| Crystal | Symmetry | System | Method | Remark | Result | measured |
|---|---|---|---|---|---|---|
| B$_3$V | C2/m | - | DFT (PBEsol) | without LO-TO splitting | highest zone-center phonon 908 cm-1 | - |
| Cu3Au-type Ni$_3$Sn | - | - | AM05 | - | density of states within about 0.4 eV of the Fermi level 0.852 states/eV per atom | - |
| CaRhGa3 | I4mm | - | DFT-LDA | - | calculated band gap 0.00 eV | - |
| TiRu2Ni3Al4 | P4mm | (110) surface, 4.2 Å film | DFT (PBEsol) | - | density of states within about 0.2 eV of the Fermi level 0.686 states/eV per atom | - |
| Au$_3$TiZn$_2$ | P4/mmm | (110) surface, 10.8 Å film | DFT-LDA | - | density of states within about 0.2 eV of the Fermi level 0.665 states/eV per atom; largest spin moment on one atom 0.811 μB | - |
| Ag$_2$BaZn$_2$ | Fmmm | - | DFT (PBEsol) | - | volume 22.3 Å³/atom | - |
| MgRh$_5$Ta$_4$ | P4/mmm | - | SevenNet-l3i5 (machine-learned potential) | - | bulk modulus 189 GPa | - |
| P$_2$TiW | P$\bar{3}$m1 | (11$\bar{2}$0) surface, 11.2 Å film | optB86b-vdW | doubtful: it includes the strain energy of another functional's geometry | surface energy 2.18 J/m2 | - |
| fluorite-type AuIn$_2$ | - | Ti$_\text{In}$, 6.25% Ti | HISS | - | density of states within about 0.4 eV of the Fermi level 0.315 states/eV per atom | - |
| NaAgN2O4 | Fdd2 | (100) surface, 5.8 Å film | DFT (PBEsol) | doubtful: the cells may differ in a second way, such as a distortion that only some of them made, so their differences needn't come from the stated change | calculated band gap 2.27 eV | - |
| BeO | P42/mnm | Se substituting for Be, 1 in 16 | r2SCAN+D4 | - | calculated widest gap near the Fermi level 2.205 eV; calculated gap between filled and empty levels 2.205 eV | undoped BeO (P63mc): band gap = 10.5 eV (300 K, average over anisotropy) |
| Cs$_2$F$_6$Pb | P$\bar{3}$m1 | neutral V$_\text{Cs}$, 27-atom cell, from the pure elements | r2SCAN meta-GGA | - | formation energy 8.06 eV | - |
| Co$_2$GaGe | Fm$\bar{3}$m | neutral V$_\text{Ge}$, 32-atom cell | r2SCAN meta-GGA | - | mean outward shift of the defect site's first shell of neighbours 0.076 Å; largest shift of a host atom 0.123 Å | - |
| AgAs$_8$La$_4$Ni$_6$Pd | I$\bar{4}$2m | - | MACE-MPA-0 (machine-learned potential) | - | formation energy -0.83 eV/atom | - |
| Li$_2$RaSe$_4$Sn | I$\bar{4}$2m | (100) surface, 3.6 Å film | DFT (PBEsol) | - | calculated smallest direct gap 1.906 eV | - |
| Ba2CaIn2Sb4 | C2/m | neutral Sb vacancy (7-fold site), 36-atom cell | HSE12s | - | density of states within about 0.4 eV of the Fermi level 0.189 states/eV per atom | - |